DFT results

gaseous SiF(OH)3, name: fluorotrihydroxysilane by ωB97M-V//ωB97X-D3(BJ) -> cation energy change on optimisation from the neutral molecule's geometry -0.85 eV
gaseous GaMe2(hfac), name: (hexafluoroacetylacetonato)dimethylgallium by ωB97M-V//ωB97X-D3(BJ) -> cation energy change on optimisation from the neutral molecule's geometry -0.55 eV, E(anion, optimized) − E(anion, neutral geometry) -0.50 eV
gaseous VO(NH2)3, name: triamidooxovanadium by ωB97M-V//ωB97X-D3(BJ) -> cation energy change on optimisation from the neutral molecule's geometry -0.41 eV, E(anion, optimized) − E(anion, neutral geometry) -0.97 eV
gaseous NbF5(AsH3), name: (arsine)pentafluoroniobium by ωB97M-V//ωB97X-D3(BJ) -> E⁺(R_cation) − E⁺(R_neutral) for a cation made of weakly interacting fragments -1.98 eV, E(anion, optimized) − E(anion, neutral geometry) -0.82 eV
gaseous MoCl3Br2, name: dibromotrichloromolybdenum by ωB97M-V//ωB97X-D3(BJ) (remark: a ground state's spin is unsure) -> cation energy change on optimisation from the neutral molecule's geometry -0.10 eV
gaseous BF2(OH2), name: aquadifluoroboron by ωB97M-V//ωB97X-D3(BJ) -> cation energy change on optimisation from the neutral molecule's geometry -2.41 eV, E⁻(R_anion) − E⁻(R_neutral) for an anion made of weakly interacting fragments -1.41 eV
gaseous AlMe(OEt), name: ethoxo(methyl)aluminium by ωB97M-V//ωB97X-D3(BJ) -> cation energy change on optimisation from the neutral molecule's geometry -0.98 eV, E(anion, optimized) − E(anion, neutral geometry) -0.28 eV
gaseous MoCl2, name: molybdenum dichloride by ωB97M-V//ωB97X-D3(BJ) -> cation energy change on optimisation from the neutral molecule's geometry -0.20 eV, E(anion, optimized) − E(anion, neutral geometry) -0.68 eV
gaseous ScCl2(NCO), name: dichloro(isocyanato)scandium by ωB97M-V//ωB97X-D3(BJ) -> cation energy change on optimisation from the neutral molecule's geometry -0.45 eV, E(anion, optimized) − E(anion, neutral geometry) -0.32 eV
gaseous SeF6, name: selenium hexafluoride by ωB97M-V//ωB97X-D3(BJ) -> E⁺(R_cation) − E⁺(R_neutral) for a cation made of weakly interacting fragments -1.25 eV, E(anion, optimized) − E(anion, neutral geometry) -1.59 eV
gaseous BrO2, name: bromine dioxide by ωB97M-V//ωB97X-D3(BJ) (remark: spin-contaminated) -> cation energy change on optimisation from the neutral molecule's geometry -0.01 eV
gaseous Co(CO)(NO)(OH2), name: aqua(carbonyl)(nitrosyl)cobalt by ωB97M-V//ωB97X-D3(BJ) (remark: spin-contaminated) -> cation energy change on optimisation from the neutral molecule's geometry -0.34 eV, E⁻(R_anion) − E⁻(R_neutral) for an anion made of weakly interacting fragments -0.89 eV
gaseous HfMe(OMe), name: methoxo(methyl)hafnium by ωB97M-V//ωB97X-D3(BJ) -> cation energy change on optimisation from the neutral molecule's geometry -0.36 eV, E(anion, optimized) − E(anion, neutral geometry) -0.09 eV
gaseous HfCl2(OEt), name: dichloro(ethoxo)hafnium by ωB97M-V//ωB97X-D3(BJ) -> cation energy change on optimisation from the neutral molecule's geometry -0.27 eV, E(anion, optimized) − E(anion, neutral geometry) -0.03 eV
gaseous In(vinyl)3, name: trivinylindium by ωB97M-V//ωB97X-D3(BJ) -> cation energy change on optimisation from the neutral molecule's geometry -0.99 eV, E(anion, optimized) − E(anion, neutral geometry) -0.40 eV
gaseous Ga(OiPr), name: isopropoxogallium by ωB97M-V//ωB97X-D3(BJ) -> cation energy change on optimisation from the neutral molecule's geometry -0.21 eV
gaseous TiCl2(NMe2), name: dichloro(dimethylamido)titanium by ωB97M-V//ωB97X-D3(BJ) -> cation energy change on optimisation from the neutral molecule's geometry -0.21 eV, E(anion, optimized) − E(anion, neutral geometry) -0.39 eV
gaseous GaH2(NH2), name: amidodihydridogallium by ωB97M-V//ωB97X-D3(BJ) -> cation energy change on optimisation from the neutral molecule's geometry -0.59 eV
gaseous B(CO), name: carbonylboron by ωB97M-V//ωB97X-D3(BJ) -> cation energy change on optimisation from the neutral molecule's geometry -1.35 eV, E(anion, optimized) − E(anion, neutral geometry) -0.09 eV
gaseous SiF(OH), name: fluoro(hydroxo)silicon by ωB97M-V//ωB97X-D3(BJ) -> cation energy change on optimisation from the neutral molecule's geometry -0.61 eV
gaseous W(OH)3, name: trihydroxotungsten by ωB97M-V//ωB97X-D3(BJ) (remark: a ground state's spin is unsure) -> cation energy change on optimisation from the neutral molecule's geometry -1.49 eV, E(anion, optimized) − E(anion, neutral geometry) -0.15 eV
gaseous Mo(NH3), name: amminemolybdenum by ωB97M-V//ωB97X-D3(BJ) (remark: a ground state's spin is unsure) -> cation energy change on optimisation from the neutral molecule's geometry -0.21 eV
gaseous GeF2(NH2)2, name: diaminodifluorogermane by ωB97M-V//ωB97X-D3(BJ) -> cation energy change on optimisation from the neutral molecule's geometry -0.92 eV
gaseous TiCp2, name: bis(cyclopentadienyl)titanium by ωB97M-V//ωB97X-D3(BJ) -> cation energy change on optimisation from the neutral molecule's geometry -0.16 eV
gaseous FeBr(CO)3, name: bromotricarbonyliron by ωB97M-V//ωB97X-D3(BJ) (remark: a ground state's spin is unsure) -> cation energy change on optimisation from the neutral molecule's geometry -0.87 eV
gaseous LaOBr, name: bromooxolanthanum by ωB97M-V//ωB97X-D3(BJ) -> cation energy change on optimisation from the neutral molecule's geometry -0.17 eV, E(anion, optimized) − E(anion, neutral geometry) -0.01 eV
gaseous Ru(EtCp)(CO), name: carbonyl(ethylcyclopentadienyl)ruthenium by ωB97M-V//ωB97X-D3(BJ) -> cation energy change on optimisation from the neutral molecule's geometry -0.26 eV, E(anion, optimized) − E(anion, neutral geometry) -0.19 eV
gaseous GeCl2I, name: dichloroiodogermyl radical by ωB97M-V//ωB97X-D3(BJ) -> cation energy change on optimisation from the neutral molecule's geometry -1.01 eV, E(anion, optimized) − E(anion, neutral geometry) -0.88 eV
gaseous ZnEt(SH), name: ethyl(sulfanyl)zinc by ωB97M-V//ωB97X-D3(BJ) -> cation energy change on optimisation from the neutral molecule's geometry -0.30 eV
gaseous GeMe3(OH), name: hydroxytrimethylgermane by ωB97M-V//ωB97X-D3(BJ) -> cation energy change on optimisation from the neutral molecule's geometry -0.73 eV
gaseous SnF2Cl2, name: dichlorodifluorotin by ωB97M-V//ωB97X-D3(BJ) -> cation energy change on optimisation from the neutral molecule's geometry -0.78 eV, E(anion, optimized) − E(anion, neutral geometry) -1.23 eV
gaseous MoCpBr2, name: dibromo(cyclopentadienyl)molybdenum by ωB97M-V//ωB97X-D3(BJ) -> cation energy change on optimisation from the neutral molecule's geometry -0.30 eV, E(anion, optimized) − E(anion, neutral geometry) -0.13 eV